| compound | space group | case | method | remark | result |
|---|---|---|---|---|---|
| tausonite (O₃SrTi) | - | -1.5% uniaxial strain along [001] | PBEsol | - | energy difference ΔE with respect to the unstrained lattice 2.771 meV/atom; uniaxial stress (tension positive) -4.850 GPa |
| O₂Sn | I4/m | +0.8% uniaxial strain along [001] | rigid-ion Morse (force field) | - | energy difference ΔE with respect to the unstrained lattice 0.843 meV/atom; uniaxial stress (tension positive) 2.245 GPa |
| fluorite CaF₂ | - | +1% biaxial strain in the (001) plane | PBE | - | energy difference ΔE with respect to the unstrained lattice 1.051 meV/atom; average in-plane stress (σxx + σyy)/2 (tensile > 0) 1.679 GPa |
| BiGaNi₂ | Pmn2₁ | +1.6% biaxial strain in the (001) plane | MACE-MPA-0 (machine-learned potential) | - | energy difference ΔE with respect to the unstrained lattice 2.310 meV/atom; average in-plane stress (σxx + σyy)/2 (tensile > 0) 1.462 GPa |
| ordered Zr₀.₅Ti₀.₅SSe | P3m1 | -4.5% biaxial strain in the (0001) plane | optB88-vdW | - | energy difference ΔE with respect to the unstrained lattice 42.15 meV/atom; average in-plane stress (σxx + σyy)/2 (tensile > 0) -7.087 GPa |
| ordered Cd₀.₅Hg₀.₅S₀.₂₅Te₀.₇₅ | Pm | -1.2% biaxial strain in the (100) plane | Stillinger-Weber (force field) | - | energy difference ΔE with respect to the unstrained lattice 1.619 meV/atom; average in-plane stress (σxx + σyy)/2 (tensile > 0) -0.715 GPa |
| AgLi₂Sb | Cmcm | +1.6% biaxial strain in the (001) plane | PBE | - | energy difference ΔE with respect to the unstrained lattice 1.716 meV/atom; average in-plane stress (σxx + σyy)/2 (tensile > 0) 0.887 GPa |
| BPS₄ | I222 | +2.4% biaxial strain in the (001) plane | rev-vdW-DF2 | - | energy difference ΔE with respect to the unstrained lattice 6.212 meV/atom; average in-plane stress (σxx + σyy)/2 (tensile > 0) 2.014 GPa |
| ordered Ge₀.₅Si₂.₅C | R3m | +2% biaxial strain in the (0001) plane, other dimensions held | PET-OMat-S (machine-learned potential) | - | energy difference ΔE with respect to the unstrained lattice 7.509 meV/atom; average in-plane stress (σxx + σyy)/2 (tensile > 0) 3.882 GPa |
| Ge4Si5C5 | Cm | -1.2% uniaxial strain along [100] | PET-OMat-S (machine-learned potential) | - | energy difference ΔE with respect to the unstrained lattice 0.844 meV/atom; uniaxial stress (tension positive) -1.659 GPa |
| Ge₂Si₃Sn | P3m1 | +2.4% biaxial strain in the (0001) plane | GFN1-xTB (tight binding) | - | energy difference ΔE with respect to the unstrained lattice 11.03 meV/atom; average in-plane stress (σxx + σyy)/2 (tensile > 0) 2.875 GPa |
| Nb3AsP2 | Imm2 | -2% uniaxial strain along [100] | PBE | - | energy difference ΔE with respect to the unstrained lattice 4.459 meV/atom; uniaxial stress (tension positive) -4.159 GPa |
| Ba₂LaO₆Ta | R-3 | -2.25% uniaxial strain along [0001] | PBE | - | energy difference ΔE with respect to the unstrained lattice 3.581 meV/atom; uniaxial stress (tension positive) -3.005 GPa |
| Al₃NPSb | Cm | +1% uniaxial strain along [100] | PET-MAD-S 1.6 (machine-learned potential) | - | energy difference ΔE with respect to the unstrained lattice 0.919 meV/atom; uniaxial stress (tension positive) 1.585 GPa |
| B₁₂Sc | Fm-3m | -0.75% biaxial strain in the (110) plane | LAK | - | energy difference ΔE with respect to the unstrained lattice 1.794 meV/atom; average in-plane stress (σxx + σyy)/2 (tensile > 0) -4.508 GPa |
| AlF3 | Pm-3m | +2% biaxial strain in the (001) plane | r2SCAN+D3(BJ) | - | energy difference ΔE with respect to the unstrained lattice 8.903 meV/atom; average in-plane stress (σxx + σyy)/2 (tensile > 0) 6.144 GPa |
| Cd2TiSnO6 | R3 | +2% biaxial strain in the (0001) plane, other dimensions held | PBEsol | - | energy difference ΔE with respect to the unstrained lattice 11.62 meV/atom; average in-plane stress (σxx + σyy)/2 (tensile > 0) 7.547 GPa |
| Al₂In₄P₃Sb₃ | Cm | +1.2% uniaxial strain along [100] | r2SCAN | - | energy difference ΔE with respect to the unstrained lattice 0.953 meV/atom; uniaxial stress (tension positive) 0.921 GPa |
| Ba₂InSbSe₅ | Cmc2₁ | +2.25% uniaxial strain along [001], other dimensions held | SevenNet-0+D3(BJ) (machine-learned potential) | - | energy difference ΔE with respect to the unstrained lattice 2.077 meV/atom; uniaxial stress (tension positive) 0.948 GPa |
| ordered NbAs₀.₂₅P₀.₇₅ | Cm | +1% biaxial strain in the (001) plane | LDA | - | energy difference ΔE with respect to the unstrained lattice 3.020 meV/atom; average in-plane stress (σxx + σyy)/2 (tensile > 0) 3.059 GPa |
| GaIn₂SeTe₂ | P3m1 | -4.5% biaxial strain in the (0001) plane | PBEsol | doubtful | energy difference ΔE with respect to the unstrained lattice 21.66 meV/atom |
| ordered Hf₀.₁₂₅Ti₀.₈₇₅Si₀.₈₇₅Ge₀.₁₂₅ | Pm | +1.5% biaxial strain in the (001) plane | PET-OMat-S (machine-learned potential) | - | energy difference ΔE with respect to the unstrained lattice 6.231 meV/atom; average in-plane stress (σxx + σyy)/2 (tensile > 0) 4.215 GPa |
| AlO₃Sc | R3c | +1.6% biaxial strain in the (0001) plane, other dimensions held | rigid-ion Morse (force field) | - | energy difference ΔE with respect to the unstrained lattice 8.802 meV/atom; average in-plane stress (σxx + σyy)/2 (tensile > 0) 8.445 GPa |
| ordered W₀.₅Mo₀.₅Te₂ | P-3m1 | +1% uniaxial strain along [0001] | rev-vdW-DF2 | - | energy difference ΔE with respect to the unstrained lattice 0.272 meV/atom; uniaxial stress (tension positive) 0.414 GPa |